compound, system, theory, remark, result
adsorbed manganese cluster of 6 atoms on single-layer MoS2, "lowest-lying isomer found, unreacted with the support", r2SCAN+rVV10, this method missed its lab check, energy released per atom when isolated adatoms aggregate into the cluster (positive if exothermic) 0.84 eV; energy cost of splitting off one atom as an isolated adatom 0.96 eV; binding energy per atom relative to free atoms (positive = bound) 1.89 eV
step in which adsorbed AlH(CH3)2Cl and adsorbed NiCl react to give adsorbed AlH(CH3)Cl and adsorbed Ni(CH3)Cl on Al/Ni-terminated NiAl(110), -, r2SCAN+rVV10//rev-vdW-DF2, this method puts whole depositions too far uphill, energy of reaction with all species adsorbed separately -1.27 eV
a-Al2O3 slab with 7.2 surface OH per nm², "reaction Ru(tmm)(CO)3 → Ru(tmm)(CO)2* + CO (Ru(tmm)(CO)3 = tricarbonyl(trimethylenemethane)ruthenium) at a full inhibitor layer of bis(dimethylamino)dimethylsilane (bound by SiMe2(NMe2)2 + H* → SiC4H12N* + C2H7N; 1.8 per nm²), supercell area of 1.11 nm²", rev-vdW-DF2//r2SCAN+rVV10, not checked against measurements; one patch of a glass that a learned potential made; the slab has a lower form, adsorbed-product state energy with respect to the isolated reactants 1.58 eV; reaction energy from the separated reactants to the separated products 1.70 eV
gaseous Zr(MeCp), name: (methylcyclopentadienyl)zirconium, ωB97M-V//ωB97X-D3(BJ), not checked against measurements; spin-contaminated, anion vertical detachment energy 0.63 eV
INT2 for Si–O cleavage by H3PO4 in the SiO2 cluster model SiF3-OSiH3 in aqueous solution, "3 further explicit waters, etchant at 1 mol/L, associative path; at this point: adduct", ωB97M-V/SMD//B3LYP-D4, -, bond order (Wiberg) of the Si–O linkage to the departing fragment 0.55; IAO charge on the central Si atom 1.95 e; partial charge on the leaving oxygen from intrinsic atomic orbital analysis -1.00 e
bare Ru(0001), "etch step O2(g) → 2 O (each on 3 Ru) (O2 breaking its O-O bond), 1.01 nm² cell", rev-vdW-DF2//r2SCAN+rVV10, not checked against measurements, adsorption energy before reaction (negative if bound) -2.32 eV; E(product) − E(separated reactants) -5.66 eV
gaseous FeI(CO)2⁻, "triplet, anion of: dicarbonyliodoiron", ωB97X-D3(BJ), -, distance between the iron and iodine atoms 2.561 Å; iron–carbon distance (centre to ligand) 1.804 Å; θ(C–Fe–C) 96 deg; θ_C-Fe-I 132 deg
"substrate-free Hf0.5Zr0.5O2 film with a thickness of 5 cation layers, cut parallel to the (111) plane of the polar Pca21 crystal", "polar c axis, layer-by-layer Hf/Zr ordering, 4 adsorbed H2O per face per 45 Å² surface unit cell", r2SCAN+rVV10, not checked against measurements; includes the effect of the field from its faces' net charge, "surface excess energy per unit area relative to the parent crystal and gaseous H2O at 0 K, averaged over both sides -0.176 J m-2; E_form from bulk monoclinic P21/c and free molecular H2O at 0 K -11.1 meV per cation"